Task: estimate the SevenNet-0 (machine-learned potential) result for MnGe (P213) (+2% biaxial strain in the (111) plane, other dimensions held).
Answer: E_strain 7.562 meV atom⁻¹ and average of the two in-plane principal stresses (tension taken as positive) 4.309 GPa

Task: estimate the MACE-MPA-0+D3(BJ) (machine-learned potential) result for stibnite Sb2S3 ((100) plane strained biaxially by +1.5%).
Answer: E_strain 2.598 meV atom⁻¹ and average of the two in-plane principal stresses (tension taken as positive) 1.125 GPa

Task: estimate the r²SCAN result for CsCuAs (C2/m) ((100) plane strained biaxially by -0.5%) (remark: doubtful: the k-mesh, or the interpolation on it, may be too coarse).
Answer: E_strain 0.416 meV atom⁻¹ and average of the two in-plane principal stresses (tension taken as positive) -0.319 GPa

Q: What does r²SCAN give for MgY2Ni9 (R3m) ((10-10) plane strained biaxially by -0.75%) (remark: doubtful)?
A: The E_strain is 1.196 meV atom⁻¹ and the average of the two in-plane principal stresses (tension taken as positive) is -1.896 GPa.

Q: What does PET-OMAD-S (machine-learned potential) give for Ga4Al3P6As (R3m) ((10-10) plane strained biaxially by +1%)?
A: The E_strain is 1.940 meV atom⁻¹ and the average of the two in-plane principal stresses (tension taken as positive) is 1.502 GPa.

Q: What does GGA-PBEsol give for Ir5CoAl4 (P4/mmm) (+1% biaxial strain in the (001) plane, other dimensions held)?
A: The E_strain is 4.347 meV atom⁻¹ and the average of the two in-plane principal stresses (tension taken as positive) is 5.317 GPa.

Task: estimate the LDA result for Mg2ZnO3 (I4/mmm) (-0.5% biaxial strain in the (100) plane).
Answer: E_strain 0.573 meV atom⁻¹ and average of the two in-plane principal stresses (tension taken as positive) -1.956 GPa

Task: estimate the rev-vdW-DF2 result for hexagonal BN (-1.2% uniaxial deformation along [1-100]).
Answer: E_strain 3.522 meV atom⁻¹ and uniaxial stress (+ tensile, − compressive) -10.27 GPa

Task: estimate the PET-OMAD-S (machine-learned potential) result for CuSiP2 (I-42d) (uniaxially strained by -3.6% along [100], zero transverse strain).
Answer: E_strain 8.050 meV atom⁻¹ and uniaxial stress (+ tensile, − compressive) -4.157 GPa

Task: estimate the MACE-MPA-0 (machine-learned potential) result for Ge2STe (R3m) ((0001) plane strained biaxially by +1.5%).
Answer: E_strain 1.822 meV atom⁻¹ and average of the two in-plane principal stresses (tension taken as positive) 0.754 GPa

Q: What does PET-OMat-S (machine-learned potential) give for Ag2Te2S (C2/m) (-3% uniaxial deformation along [010])?
A: The E_strain is 2.354 meV atom⁻¹ and the uniaxial stress (+ tensile, − compressive) is -0.901 GPa.

Task: estimate the r²SCAN result for In3Ga2As5 (C2) ((100) plane strained biaxially by -1.2%).
Answer: E_strain 2.578 meV atom⁻¹ and average of the two in-plane principal stresses (tension taken as positive) -1.300 GPa

Task: estimate the r²SCAN result for Lu2Cr2C3 (C2/m) ((100) plane strained biaxially by -1.6%).
Answer: E_strain 5.614 meV atom⁻¹ and average of the two in-plane principal stresses (tension taken as positive) -4.301 GPa

Task: estimate the r2SCAN+rVV10 result for CsCl-type FeSi (+1.5% biaxial (111) strain at constant perpendicular cell length).
Answer: E_strain 8.158 meV atom⁻¹ and average of the two in-plane principal stresses (tension taken as positive) 8.391 GPa

Task: estimate the r²SCAN result for ilmenite LiNbO3 (+2.25% uniaxial deformation along [1-100]).
Answer: E_strain 2.558 meV atom⁻¹ and uniaxial stress (+ tensile, − compressive) 3.410 GPa

Task: estimate the PET-MAD-S 1.6 (machine-learned potential) result for beta-MoSi2 (P6222) (uniaxially strained by -1.5% along [11-20], zero transverse strain).
Answer: E_strain 3.350 meV atom⁻¹ and uniaxial stress (+ tensile, − compressive) -5.584 GPa